First-principles data

With r²SCAN+rVV10, we obtain for ThOs(CN)6 (space group P312) a ρ of 3.65 g/cc and a cohesive energy of 6.61 eV atom⁻¹.

Calculations on InTaS2 (space group R3m) with r²SCAN yield a ρ of 7.07 g/cc, an E_compound − E_competing phases of 25 meV atom⁻¹, a cohesive energy of 5.05 eV atom⁻¹ and a DOS at the Fermi level of 0.40 per eV per atom.

Calculations on ordered Ga0.75Al0.25S (space group P21/m) with r²SCAN yield a ρ of 3.35 g/cc, an E_compound − E_competing phases of 29 meV atom⁻¹ and a cohesive energy of 3.84 eV atom⁻¹.

With r²SCAN, we obtain for Li2RhGa (space group F-43m) a ρ of 5.89 g/cc, an E_compound − E_competing phases of -52 meV atom⁻¹ and a DOS at the Fermi level of 0.30 per eV per atom.

Calculations on Ta6NbAl (space group Pmm2) with r²SCAN yield a ρ of 14.02 g/cc, an E_compound − E_competing phases of 22 meV atom⁻¹, a cohesive energy of 7.33 eV atom⁻¹ and a DOS at the Fermi level of 0.73 per eV per atom.

With r²SCAN+rVV10, we obtain for Rb2SiF6 (rubidium fluorosilicate) (space group Fm-3m) a ρ of 3.64 g/cc, an E_compound − E_competing phases of -83 meV atom⁻¹ and a cohesive energy of 4.77 eV atom⁻¹. In experiments on it, the density is 3.332 g/cm³ (293 K).

Calculations on Ca3Pb4Ge (space group I4/mcm) with r²SCAN yield a ρ of 7.32 g/cc, an E_compound − E_competing phases of 118 meV atom⁻¹, a cohesive energy of 3.11 eV atom⁻¹ and a DOS at the Fermi level of 0.58 per eV per atom.

Calculations on LaTi2O5F (space group P1) with PBEsol yield a ρ of 4.66 g/cc.

Calculations on 4Hb-TaS2 (space group P63/mmc) with vdW-DF3-opt2 yield a ρ of 7.20 g/cc and a DOS at the Fermi level of 0.53 per eV per atom. As measured, TaS2 (hexagonal) has a density of 6.86 g/cm³ (298 K).

With r²SCAN, we obtain for Li2IrN (space group P-3m1) a ρ of 7.02 g/cc, a cohesive energy of 4.11 eV atom⁻¹ and a DOS at the Fermi level of 0.18 per eV per atom.

With r²SCAN+rVV10, we obtain for CaCu2P2 (space group I4/mmm) a ρ of 4.95 g/cc, an E_compound − E_competing phases of 17 meV atom⁻¹, a cohesive energy of 4.18 eV atom⁻¹ and a DOS at the Fermi level of 0.25 per eV per atom.

With r²SCAN, we obtain for YZr2S4 (space group C2/m) a ρ of 4.48 g/cc, an E_compound − E_competing phases of 62 meV atom⁻¹, a cohesive energy of 5.90 eV atom⁻¹ and a DOS at the Fermi level of 0.50 per eV per atom.

With r²SCAN+rVV10, we obtain for Zr2Zn (space group I4/mmm) a ρ of 6.79 g/cc, an E_compound − E_competing phases of 22 meV atom⁻¹, a cohesive energy of 4.74 eV atom⁻¹ and a DOS at the Fermi level of 0.95 per eV per atom.

With r²SCAN+rVV10, we obtain for Na2ThP2 (space group P-3m1) a ρ of 4.64 g/cc, an E_compound − E_competing phases of -17 meV atom⁻¹ and a cohesive energy of 4.17 eV atom⁻¹.

Calculations on CuGe2P2 (space group I41/amd) with r²SCAN yield a ρ of 4.63 g/cc, an E_compound − E_competing phases of 50 meV atom⁻¹, a cohesive energy of 3.75 eV atom⁻¹ and a DOS at the Fermi level of 0.32 per eV per atom.

Calculations on Li2MgNi3N3 (space group P-62m) with r²SCAN yield a ρ of 3.63 g/cc, an E_compound − E_competing phases of 163 meV atom⁻¹, a cohesive energy of 3.90 eV atom⁻¹ and a DOS at the Fermi level of 0.28 per eV per atom.

Calculations on Y4SiCl6 (space group Pbam) with r²SCAN+rVV10 yield a ρ of 3.01 g/cc, an E_compound − E_competing phases of -6 meV atom⁻¹, a cohesive energy of 4.92 eV atom⁻¹ and a DOS at the Fermi level of 0.28 per eV per atom.

With optB86b-vdW, we obtain for SnO (stannous oxide) (space group Pca21) a ρ of 5.82 g/cc and an E_compound − E_competing phases of 22 meV atom⁻¹. As measured, SnO (cubic or tetragonal) has a density of 6.446 g/cm³.

Calculations on AgZnScS3 (space group R3m) with PBEsol yield a ρ of 4.24 g/cc.

With r²SCAN+rVV10, we obtain for As2S3 (space group Cmc21) a ρ of 3.26 g/cc and a cohesive energy of 3.23 eV atom⁻¹. In experiments on As2S3 (phase not stated), the density is 3.43 g/cm³ (300 K) and the cohesive energy is 3.32 eV per atom (heats of formation).

Calculations on Y3Ru6Sn5 (space group Immm) with r²SCAN yield a ρ of 8.68 g/cc, an E_compound − E_competing phases of 83 meV atom⁻¹, a cohesive energy of 5.12 eV atom⁻¹ and a DOS at the Fermi level of 0.57 per eV per atom.

Calculations on Hf3In4 (space group P4/mbm) with r²SCAN yield a ρ of 10.16 g/cc, an E_compound − E_competing phases of 132 meV atom⁻¹, a cohesive energy of 4.22 eV atom⁻¹ and a DOS at the Fermi level of 0.70 per eV per atom.

With r²SCAN, we obtain for Ba2Sc2O5 (space group Pbam) a ρ of 5.24 g/cc, an E_compound − E_competing phases of 18 meV atom⁻¹ and a cohesive energy of 6.35 eV atom⁻¹.

With r²SCAN, we obtain for MoPoTe (space group Pnma) a ρ of 8.50 g/cc, an E_compound − E_competing phases of 50 meV atom⁻¹ and a cohesive energy of 3.50 eV atom⁻¹.